Computed values

DFT (r2SCAN) run on CoGe2 [#64] finished: atomic volume = 14.1 Å3/atom